Computed values

With MS-B86bl, we obtain for the (001) surface of V₂Pd₃ [Cmcm] (t_film = 4.3 Å) a density of states N(E) averaged over approximately E_F ± 0.2 eV of 1.110 states/eV per atom. With DFT-PBEsol, we obtain for the (112̄0) surface of Pb₄SnS₅ [R3̄m] (t_film = 8.3 Å) a surface energy of 0.33 J m-2. With r2SCAN+D3(BJ), we obtain for BiSb₃Se₄Te₂ [Cm] a theoretical lowest direct band-gap energy E_dir of 0.709 eV. Calculations on RuCo₂Ni₂RhAl₆ [Pmm2] with DFT-r2SCAN yield a theoretical VBM–CBM gap of 0.00 eV.